[rev-vdW-DF2] Sb_Ti in Ti5Si3(0001) (Si/Ti-terminated, site depth 1.1 Å), Sb displaced from the lattice site after relaxation (remark: not fully relaxed; metastable, as a structure with a displaced host atom lies over 1 eV lower): Sb height above the topmost atoms of the clean surface = 1.21 Å, deviation of the antimony atom from the regular lattice position = 2.34 Å, nearest Sb–Si separation = 2.68 Å, nearest Sb–Ti separation = 3.24 Å, QTAIM charge of Sb = -0.19 e, maximum relaxation distance of any host atom = 0.16 Å